Computed values

With PBEsol+D3(BJ), we obtain for Cu4Cd2SiGeS8 (Pm) (remark: doubtful: it includes the strain energy of another functional's geometry) a Cu2CdSiS4–Cu2CdGeS4 mixing energy (Pmn21 endmembers as reference) of 0.469 meV/atom.